DFT results

## CuSnO2 (P4mm), sheet, 3 layers
PBE+D3(BJ) results
average nearest-neighbor distance: 2.030 angstrom
height difference Δz between the highest and lowest atoms: 9.938 angstrom
mean interlayer spacing ⟨d⟩: 4.206 angstrom

## ReMoW2S8, sheet
GGA-PBEsol results
average nearest-neighbor distance: 2.386 angstrom
height difference Δz between the highest and lowest atoms: 3.281 angstrom
lattice constant a: 6.244 angstrom
b-axis lattice constant: 10.90 angstrom
mean interatomic distance between molybdenum and its 6 nearest neighbouring atoms: 2.393 angstrom
mean interatomic distance between rhenium and its 6 nearest neighbouring atoms: 2.388 angstrom

## ScAlGa2S6 (R3)
GGA-PBE results
remark: doubtful
average nearest-neighbor distance: 2.406 angstrom

## ZrHf<sub>5</sub>N<sub>6</sub> (C2/m), (100) slab, 9.7 Å film
GGA-PBE results
average nearest-neighbor distance: 2.206 angstrom
distance between the top and bottom atomic planes of the slab: 7.959 angstrom
shortest nearest-neighbor distance: 2.120 angstrom

## ScYN<sub>2</sub> (P4/mmm), (110) slab, 11.7 Å film
GGA-PBEsol results
average nearest-neighbor distance: 2.261 angstrom
distance between the top and bottom atomic planes of the slab: 9.454 angstrom
shortest nearest-neighbor distance: 2.144 angstrom

## lautite (CuAsS) (Pnma), (010) slab, 5.7 Å film
GGA-PBE results
average nearest-neighbor distance: 2.217 angstrom
distance between the top and bottom atomic planes of the slab: 4.089 angstrom
shortest nearest-neighbor distance: 2.166 angstrom

## WTaS<sub>4</sub> (Pmma), 2D sheet, 1 layer
PBE+D3(BJ) results
average nearest-neighbor distance: 2.427 angstrom
height difference Δz between the highest and lowest atoms: 3.145 angstrom
lattice constant a: 3.245 angstrom
b-axis lattice constant: 5.633 angstrom

## InSb (Pa-3), (001) slab, 7.9 Å film
GGA-PBEsol results
average nearest-neighbor distance: 2.793 angstrom
distance between the top and bottom atomic planes of the slab: 6.637 angstrom
shortest nearest-neighbor distance: 2.781 angstrom

## GeP (C2/m), 2D sheet, 2 layers
PBE+D3(BJ) results
remark: doubtful: the k-mesh, or the interpolation on it, may be too coarse
average nearest-neighbor distance: 2.360 angstrom
height difference Δz between the highest and lowest atoms: 10.63 angstrom
mean interlayer spacing ⟨d⟩: 5.715 angstrom

## MoSiC<sub>2</sub> (R3m), (11-20) slab, 9.3 Å film
GGA-PBE results
average nearest-neighbor distance: 1.904 angstrom
distance between the top and bottom atomic planes of the slab: 8.050 angstrom
shortest nearest-neighbor distance: 1.812 angstrom

## CoFe (Cmme), (010) surface, 6.0 Å film
GGA-PBE results
average nearest-neighbor distance: 2.412 angstrom
distance between the top and bottom atomic planes of the slab: 4.058 angstrom
shortest nearest-neighbor distance: 2.389 angstrom

## W<sub>3</sub>GeSi<sub>5</sub> (Fmm2), (100) slab, 4.6 Å film
GGA-PBEsol results
average nearest-neighbor distance: 2.545 angstrom
distance between the top and bottom atomic planes of the slab: 3.100 angstrom
shortest nearest-neighbor distance: 2.519 angstrom